Relaxed structures from a DFT study of S on Si's site at the 90° Shockley partial in Si (Fd-3m)

They can include metastable forms and reference structures, such as a clean host or a free molecule. Learned potentials proposed many of the starting structures, and made any amorphous part.

The defect in the dipole's cell (SSi575, charge +1, net moment 1 μB), relaxed in r2SCAN:
576
Lattice="18.8433 -18.9121 -0.0004 21.0148 18.9121 -0.0003 0 0 15.3992" pbc="T T T"
Si 16.461 -12.987 0.044
Si 23.085 -12.989 0.045
Si 18.675 -12.201 0.038
Si 25.258 -12.153 0.038
Si 11.932 -9.847 0.03
Si 9.705 -5.788 0.047
Si 30.729 5.796 0.036
Si 32.959 6.667 0.043
Si 26.258 9.051 0.003
Si 28.495 9.854 0.032
Si 15.171 12.17 0.029
Si 21.756 12.209 0.036
Si 17.345 13.001 0.035
Si 23.971 12.995 0.047
Si 21.01 -16.151 0.098
Si 16.564 -15.346 0.082
Si 7.476 -6.658 0.051
Si 9.694 -3.372 0.068
Si 31.82 -2.879 0.068
Si 5.069 -2.75 0.107
Si 35.368 2.762 0.09
Si 8.647 2.898 0.128
Si 30.76 3.379 0.051
Si 4.343 3.569 0.101
Si 17.25 15.353 0.081
Si 23.874 15.355 0.089
Si 19.425 16.162 0.091
Si 31.586 -0.575 0.217
Si 37.958 -0.391 0.177
Si 2.485 0.403 0.187
Si 35.703 0.406 0.22
Si 4.741 -0.394 0.258
Si 9.09 0.62 0.531
Si 11.359 0.63 1.424
S 28.803 -0.625 1.74
Si 15.74 -0.394 1.691
Si 24.643 0.407 1.719
Si 26.38 -3.589 1.833
Si 13.146 -3.473 1.824
Si 19.888 -3.544 1.831
Si 28.588 -2.9 1.837
Si 15.445 -2.74 1.82
Si 22.122 -2.739 1.826
Si 22.387 -0.39 1.765
Si 18.002 0.396 1.756
Si 18.282 2.744 1.816
Si 24.961 2.749 1.833
Si 11.775 2.912 1.783
Si 27.261 3.481 1.842
Si 13.989 3.6 1.802
Si 20.518 3.55 1.831
Si 14.051 5.939 1.842
Si 15.292 -9.839 1.928
Si 21.945 -9.844 1.92
Si 28.518 -9.795 1.868
Si 17.524 -9.056 1.917
Si 24.141 -9.037 1.912
Si 30.735 -6.779 1.864
Si 17.553 -6.693 1.877
Si 24.153 -6.692 1.876
Si 13.083 -5.854 1.879
Si 19.785 -5.903 1.871
Si 26.364 -5.932 1.859
Si 20.629 5.909 1.868
Si 27.341 5.863 1.889
Si 16.258 6.704 1.864
Si 22.862 6.699 1.88
Si 9.685 6.801 1.861
Si 16.281 9.048 1.903
Si 22.898 9.062 1.918
Si 11.9 9.815 1.866
Si 25.131 9.842 1.931
Si 18.478 9.853 1.914
Si 17.699 -16.142 2.016
Si 19.896 -15.349 2.014
Si 13.093 -13.017 1.975
Si 19.788 -12.993 1.969
Si 15.32 -12.21 1.963
Si 21.986 -12.198 1.963
Si 10.815 -9.027 1.957
Si 10.826 -6.621 1.96
Si 32.912 -5.973 1.954
Si 6.319 -5.889 1.981
Si 32.856 -3.639 2.013
Si 6.246 -3.516 2.019
Si 34.987 -2.756 2.009
Si 8.466 -2.649 2.029
Si 31.964 2.667 2.007
Si 5.44 2.768 2.036
Si 34.188 3.524 2.005
Si 7.567 3.661 2.041
Si 7.507 5.993 1.969
Si 29.601 6.622 1.953
Si 29.611 9.029 1.956
Si 18.443 12.208 1.955
Si 25.108 12.214 1.966
Si 20.641 13.001 1.966
Si 20.537 15.357 2.009
Si 22.734 16.149 2.02
Si 1.415 -0.402 2.105
Si 34.563 -0.417 2.13
Si 39.023 0.411 2.096
Si 5.807 0.421 2.207
Si 32.241 0.314 2.266
Si 8.087 -0.311 2.391
Si 12.374 -0.303 3.418
Si 27.821 0.295 3.609
Si 14.667 0.408 3.592
Si 12.024 -2.645 3.74
Si 19.071 -0.401 3.69
Si 25.588 -0.422 3.671
Si 21.324 0.409 3.701
Si 28.377 2.635 3.747
Si 14.995 2.752 3.719
Si 17.218 3.54 3.744
Si 10.773 3.76 3.734
Si 18.632 -9.847 3.847
Si 25.222 -9.825 3.841
Si 14.166 -9.052 3.848
Si 20.846 -9.056 3.84
Si 27.42 -9.052 3.797
Si 14.193 -6.67 3.808
Si 20.868 -6.699 3.802
Si 27.417 -6.731 3.786
Si 29.63 -6.041 3.768
Si 16.447 -5.903 3.797
Si 23.08 -5.901 3.798
Si 29.647 -3.725 3.77
Si 16.544 -3.54 3.752
Si 23.16 -3.549 3.764
Si 18.805 -2.752 3.754
Si 25.374 -2.769 3.762
Si 21.601 2.759 3.755
Si 23.861 3.549 3.763
Si 17.323 5.896 3.784
Si 23.969 5.911 3.801
Si 10.779 6.066 3.774
Si 12.997 6.745 3.772
Si 19.537 6.699 3.797
Si 26.224 6.673 3.816
Si 13 9.066 3.792
Si 19.571 9.057 3.834
Si 15.197 9.839 3.83
Si 21.786 9.849 3.847
Si 21.009 -16.154 3.947
Si 16.555 -15.352 3.932
Si 16.454 -12.993 3.893
Si 23.083 -12.993 3.894
Si 18.67 -12.206 3.887
Si 25.255 -12.159 3.888
Si 11.926 -9.854 3.88
Si 7.476 -6.659 3.9
Si 9.706 -5.789 3.896
Si 9.696 -3.372 3.917
Si 35.357 2.756 3.94
Si 30.725 3.362 3.904
Si 4.342 3.567 3.95
Si 30.711 5.785 3.891
Si 32.946 6.656 3.895
Si 26.256 9.054 3.853
Si 28.495 9.853 3.881
Si 15.167 12.175 3.873
Si 21.756 12.209 3.885
Si 17.341 13.005 3.882
Si 23.971 12.994 3.897
Si 17.24 15.358 3.93
Si 23.874 15.354 3.938
Si 19.419 16.161 3.937
Si 31.779 -2.87 3.951
Si 5.069 -2.751 3.956
Si 37.922 -0.397 4.007
Si 2.485 0.401 4.036
Si 35.646 0.394 4.047
Si 8.648 2.898 3.977
Si 4.742 -0.395 4.107
Si 31.291 -0.597 4.304
Si 9.093 0.62 4.38
Si 29.052 -0.64 5.319
Si 11.362 0.631 5.273
Si 15.74 -0.393 5.544
Si 22.363 -0.39 5.639
Si 18.002 0.395 5.611
Si 24.603 0.416 5.622
Si 11.776 2.913 5.634
Si 28.519 -9.797 5.719
Si 30.732 -6.773 5.709
Si 17.551 -6.694 5.728
Si 24.153 -6.701 5.726
Si 13.083 -5.854 5.729
Si 19.782 -5.905 5.723
Si 26.359 -5.935 5.708
Si 26.414 -3.599 5.681
Si 13.146 -3.473 5.674
Si 19.882 -3.546 5.687
Si 28.628 -2.914 5.675
Si 15.445 -2.739 5.671
Si 22.113 -2.741 5.688
Si 18.282 2.744 5.667
Si 24.953 2.754 5.689
Si 20.518 3.55 5.684
Si 27.26 3.468 5.692
Si 13.99 3.6 5.652
Si 14.052 5.939 5.692
Si 20.629 5.908 5.719
Si 27.337 5.854 5.733
Si 16.258 6.705 5.713
Si 22.863 6.698 5.732
Si 9.686 6.799 5.711
Si 11.899 9.819 5.712
Si 13.091 -13.018 5.825
Si 19.785 -12.996 5.818
Si 15.318 -12.211 5.812
Si 21.983 -12.202 5.813
Si 15.291 -9.84 5.777
Si 21.942 -9.848 5.77
Si 17.522 -9.057 5.767
Si 10.813 -9.028 5.807
Si 24.138 -9.043 5.762
Si 10.826 -6.622 5.809
Si 32.914 -5.976 5.803
Si 6.32 -5.89 5.83
Si 7.508 5.993 5.818
Si 29.595 6.623 5.807
Si 16.28 9.05 5.75
Si 29.609 9.029 5.807
Si 22.899 9.061 5.768
Si 25.131 9.842 5.782
Si 18.477 9.854 5.763
Si 18.441 12.209 5.802
Si 25.109 12.213 5.816
Si 20.64 13.001 5.814
Si 17.695 -16.145 5.862
Si 19.893 -15.352 5.862
Si 32.855 -3.645 5.867
Si 6.248 -3.517 5.868
Si 34.987 -2.759 5.865
Si 8.467 -2.65 5.877
Si 1.403 -0.404 5.945
Si 39.002 0.405 5.929
Si 31.957 2.658 5.863
Si 5.441 2.767 5.884
Si 34.181 3.523 5.854
Si 7.568 3.661 5.889
Si 20.535 15.358 5.856
Si 22.734 16.148 5.868
Si 34.605 -0.414 6.012
Si 5.813 0.421 6.053
Si 8.091 -0.312 6.238
Si 32.318 0.316 6.175
Si 12.373 -0.302 7.27
Si 28.034 0.317 7.318
Si 14.667 0.41 7.445
Si 25.742 -0.401 7.478
Si 27.419 -9.053 7.647
Si 27.421 -6.734 7.634
Si 29.64 -6.058 7.632
Si 16.447 -5.902 7.648
Si 23.092 -5.89 7.646
Si 29.652 -3.756 7.61
Si 16.544 -3.539 7.604
Si 23.191 -3.535 7.61
Si 18.803 -2.751 7.608
Si 25.411 -2.743 7.594
Si 12.023 -2.645 7.591
Si 19.067 -0.4 7.551
Si 21.316 0.411 7.57
Si 28.401 2.656 7.606
Si 14.995 2.755 7.571
Si 21.601 2.761 7.609
Si 17.218 3.54 7.595
Si 23.863 3.552 7.621
Si 10.773 3.76 7.584
Si 17.323 5.896 7.634
Si 10.778 6.065 7.624
Si 12.995 6.747 7.62
Si 19.538 6.698 7.648
Si 12.998 9.069 7.64
Si 16.457 -12.989 7.742
Si 23.083 -12.993 7.743
Si 18.672 -12.202 7.737
Si 25.255 -12.16 7.737
Si 11.929 -9.848 7.73
Si 18.636 -9.843 7.697
Si 25.223 -9.827 7.691
Si 20.85 -9.051 7.69
Si 14.168 -9.048 7.698
Si 14.194 -6.667 7.659
Si 20.878 -6.693 7.652
Si 9.705 -5.788 7.746
Si 30.721 5.797 7.742
Si 23.969 5.912 7.655
Si 26.226 6.666 7.667
Si 32.951 6.665 7.745
Si 26.257 9.049 7.702
Si 19.571 9.056 7.683
Si 15.197 9.836 7.679
Si 21.787 9.847 7.697
Si 28.495 9.854 7.732
Si 15.169 12.17 7.722
Si 21.756 12.207 7.733
Si 17.343 13.001 7.732
Si 23.973 12.991 7.746
Si 21.011 -16.153 7.794
Si 16.559 -15.348 7.779
Si 7.476 -6.658 7.751
Si 9.695 -3.372 7.767
Si 31.779 -2.888 7.807
Si 5.071 -2.752 7.804
Si 35.362 2.758 7.789
Si 8.647 2.898 7.827
Si 30.732 3.382 7.756
Si 4.343 3.566 7.798
Si 17.246 15.353 7.78
Si 23.876 15.352 7.785
Si 19.423 16.16 7.787
Si 4.744 -0.395 7.948
Si 37.946 -0.395 7.866
Si 2.49 0.402 7.871
Si 35.685 0.401 7.911
Si 31.331 -0.61 8.187
Si 9.09 0.62 8.231
Si 11.358 0.631 9.124
Si 29.083 -0.618 9.168
Si 15.739 -0.393 9.398
Si 24.689 0.404 9.434
Si 26.432 -3.587 9.52
Si 13.145 -3.472 9.525
Si 19.896 -3.541 9.534
Si 28.647 -2.897 9.503
Si 15.444 -2.739 9.522
Si 22.132 -2.735 9.53
Si 22.421 -0.388 9.475
Si 18.001 0.397 9.469
Si 18.283 2.746 9.52
Si 24.977 2.749 9.534
Si 11.774 2.913 9.484
Si 27.278 3.477 9.542
Si 13.987 3.605 9.503
Si 20.52 3.551 9.538
Si 14.048 5.946 9.545
Si 15.295 -9.836 9.627
Si 21.946 -9.844 9.619
Si 28.519 -9.797 9.569
Si 17.527 -9.053 9.617
Si 24.142 -9.038 9.611
Si 30.739 -6.786 9.567
Si 17.556 -6.69 9.577
Si 24.162 -6.695 9.573
Si 13.083 -5.852 9.579
Si 19.789 -5.9 9.572
Si 26.367 -5.925 9.553
Si 20.63 5.909 9.571
Si 27.344 5.857 9.589
Si 16.257 6.704 9.562
Si 22.864 6.698 9.585
Si 9.685 6.799 9.562
Si 16.281 9.046 9.599
Si 22.899 9.061 9.62
Si 11.902 9.811 9.569
Si 25.134 9.835 9.635
Si 18.478 9.851 9.612
Si 18.445 12.204 9.65
Si 17.705 -16.14 9.709
Si 19.9 -15.347 9.711
Si 13.097 -13.012 9.673
Si 19.79 -12.992 9.667
Si 15.324 -12.206 9.662
Si 21.987 -12.198 9.662
Si 10.815 -9.024 9.656
Si 10.826 -6.619 9.659
Si 32.92 -5.985 9.653
Si 6.319 -5.89 9.681
Si 32.87 -3.654 9.712
Si 6.246 -3.517 9.718
Si 34.998 -2.76 9.716
Si 8.465 -2.65 9.728
Si 31.97 2.662 9.709
Si 5.438 2.767 9.734
Si 34.191 3.529 9.702
Si 7.566 3.66 9.74
Si 7.507 5.992 9.669
Si 29.6 6.63 9.656
Si 29.611 9.034 9.657
Si 25.11 12.209 9.668
Si 20.643 12.998 9.662
Si 20.543 15.353 9.702
Si 22.739 16.148 9.715
Si 1.432 -0.402 9.788
Si 39.05 0.414 9.766
Si 34.639 -0.412 9.866
Si 5.804 0.419 9.903
Si 32.357 0.322 10.033
Si 8.085 -0.312 10.089
Si 12.369 -0.303 11.119
Si 28.088 0.31 11.212
Si 25.784 -0.399 11.331
Si 14.66 0.41 11.293
Si 29.66 -3.74 11.447
Si 25.426 -2.738 11.436
Si 12.021 -2.645 11.441
Si 19.09 -0.399 11.396
Si 21.354 0.407 11.408
Si 14.993 2.754 11.418
Si 17.216 3.542 11.445
Si 10.772 3.761 11.435
Si 18.641 -9.838 11.547
Si 25.225 -9.823 11.54
Si 14.171 -9.044 11.547
Si 20.855 -9.046 11.539
Si 27.421 -9.047 11.496
Si 14.197 -6.664 11.508
Si 20.884 -6.688 11.5
Si 27.426 -6.727 11.48
Si 29.643 -6.044 11.481
Si 16.451 -5.899 11.497
Si 23.098 -5.885 11.493
Si 16.548 -3.537 11.452
Si 23.203 -3.529 11.456
Si 18.81 -2.749 11.453
Si 28.417 2.655 11.458
Si 21.613 2.758 11.458
Si 23.877 3.543 11.466
Si 17.321 5.899 11.485
Si 23.975 5.905 11.505
Si 10.777 6.066 11.476
Si 19.537 6.7 11.498
Si 26.234 6.655 11.526
Si 12.993 6.752 11.478
Si 12.995 9.076 11.503
Si 19.571 9.058 11.534
Si 15.2 9.83 11.529
Si 21.786 9.849 11.548
Si 21.01 -16.152 11.646
Si 16.572 -15.34 11.628
Si 16.466 -12.981 11.591
Si 23.084 -12.992 11.594
Si 18.679 -12.197 11.586
Si 25.256 -12.157 11.587
Si 11.932 -9.844 11.579
Si 7.475 -6.658 11.601
Si 9.704 -5.788 11.596
Si 9.693 -3.372 11.617
Si 31.796 -2.892 11.649
Si 35.38 2.768 11.632
Si 30.745 3.392 11.6
Si 4.342 3.568 11.649
Si 30.728 5.804 11.589
Si 32.958 6.671 11.594
Si 26.26 9.042 11.559
Si 28.495 9.854 11.583
Si 15.176 12.16 11.569
Si 21.756 12.209 11.585
Si 17.35 12.994 11.581
Si 23.972 12.994 11.596
Si 17.26 15.345 11.624
Si 23.874 15.355 11.637
Si 19.435 16.158 11.633
Si 5.069 -2.75 11.656
Si 38.005 -0.392 11.693
Si 2.484 0.402 11.732
Si 35.777 0.42 11.717
Si 8.646 2.899 11.678
Si 4.74 -0.394 11.806
Si 31.387 -0.61 12.031
Si 9.087 0.62 12.081
Si 11.356 0.63 12.974
Si 29.154 -0.62 13.087
Si 15.739 -0.393 13.24
Si 28.65 -2.888 13.346
Si 22.437 -0.39 13.33
Si 18.002 0.397 13.305
Si 24.716 0.398 13.285
Si 11.774 2.912 13.334
Si 28.519 -9.791 13.42
Si 30.729 -6.751 13.432
Si 17.559 -6.687 13.427
Si 24.163 -6.691 13.422
Si 13.083 -5.853 13.428
Si 19.792 -5.898 13.42
Si 26.369 -5.921 13.4
Si 26.435 -3.583 13.366
Si 13.145 -3.472 13.373
Si 19.897 -3.54 13.382
Si 15.445 -2.739 13.369
Si 22.134 -2.735 13.374
Si 18.283 2.745 13.365
Si 24.982 2.743 13.388
Si 27.292 3.44 13.405
Si 13.987 3.6 13.352
Si 20.519 3.551 13.38
Si 14.05 5.939 13.393
Si 20.63 5.909 13.418
Si 16.257 6.705 13.414
Si 22.864 6.698 13.43
Si 9.685 6.803 13.412
Si 11.895 9.836 13.429
Si 13.11 -12.999 13.521
Si 19.789 -12.992 13.518
Si 15.333 -12.197 13.511
Si 21.987 -12.197 13.513
Si 15.3 -9.83 13.476
Si 21.947 -9.843 13.469
Si 10.815 -9.026 13.506
Si 17.53 -9.049 13.467
Si 24.143 -9.035 13.46
Si 10.826 -6.62 13.509
Si 32.928 -5.995 13.499
Si 6.319 -5.889 13.531
Si 32.884 -3.673 13.545
Si 31.999 2.688 13.542
Si 34.211 3.548 13.549
Si 27.353 5.836 13.452
Si 7.508 5.995 13.519
Si 29.603 6.626 13.506
Si 16.281 9.049 13.453
Si 29.611 9.032 13.507
Si 22.899 9.061 13.468
Si 25.131 9.841 13.482
Si 18.478 9.853 13.464
Si 18.444 12.206 13.504
Si 25.108 12.214 13.516
Si 20.642 13.002 13.515
Si 17.701 -16.141 13.563
Si 19.898 -15.348 13.563
Si 6.245 -3.516 13.569
Si 35.012 -2.766 13.553
Si 8.465 -2.649 13.578
Si 39.026 0.411 13.641
Si 5.439 2.769 13.585
Si 7.567 3.663 13.59
Si 20.54 15.358 13.558
Si 22.737 16.15 13.569
Si 1.418 -0.401 13.653
Si 34.767 -0.406 13.652
Si 32.554 0.378 13.749
Si 5.806 0.421 13.756
Si 8.085 -0.311 13.94
Si 12.371 -0.303 14.968
Si 28.094 0.283 15.11
Si 14.665 0.408 15.14
Si 19.075 -0.4 15.236
Si 25.772 -0.418 15.209
Si 21.33 0.409 15.241
Si 27.425 -9.038 15.347
Si 27.425 -6.714 15.332
Si 16.449 -5.901 15.346
Si 23.094 -5.89 15.342
Si 29.655 -3.663 15.312
Si 16.546 -3.538 15.3
Si 23.187 -3.535 15.305
Si 18.807 -2.751 15.3
Si 25.411 -2.753 15.282
Si 12.023 -2.645 15.29
Si 14.995 2.752 15.268
Si 21.605 2.759 15.302
Si 17.218 3.54 15.293
Si 23.867 3.546 15.308
Si 10.772 3.76 15.284
Si 17.323 5.897 15.334
Si 10.778 6.066 15.324
Si 12.996 6.746 15.322
Si 19.537 6.699 15.346
Si 12.999 9.068 15.343
Si 18.638 -9.841 15.397
Si 25.227 -9.817 15.39
Si 14.17 -9.046 15.397
Si 20.852 -9.049 15.389
Si 14.196 -6.666 15.358
Si 20.879 -6.691 15.35
Si 29.633 -5.994 15.357
Si 28.438 2.64 15.353
Si 23.971 5.908 15.351
Si 26.227 6.667 15.366
Si 19.571 9.057 15.385
Si 15.198 9.836 15.383
Si 21.786 9.849 15.397
